Simulation summary

[r2SCAN+rVV10] otherwise H-passivated AlN(0001) slab with the 2×2 N-adatom structure, reaction C2H5* + H* → C2H6(g) (recombinative desorption) at an adatom and the nearest rest atom (N-C2H5 and Al-H), surface cell area 1.00 nm²: transition-state interatomic distance of the C–H bond made in the reaction = 2.08 angstrom, R(N-C) in the transition-state geometry, bond broken = 3.33 angstrom, R(Al-H) in the transition-state geometry, bond broken = 1.67 angstrom, νi(TS), lower bound = 354 cm^-1
[r2SCAN+rVV10] otherwise clean GaSb(110) surface, reaction CH3* + H* → CH4(g) (recombinative desorption) at two bonded surface atoms (Ga-CH3 and Sb-H), surface cell area 1.58 nm²: transition-state interatomic distance of the C–H bond made in the reaction = 1.61 angstrom, R(Ga-C) in the transition-state geometry, bond broken = 2.15 angstrom, R(Sb-H) in the transition-state geometry, bond broken = 2.04 angstrom, νi(TS), lower bound = 1091 cm^-1